Nb10O23 in P-1
functional: r2SCAN
ρ: 4.72 g/cc
decomposition energy ΔEd (compound minus competing phases): 12 meV per atom
atomisation energy per atom: 6.78 eV atom⁻¹
N(EF): 0.15 per eV per atom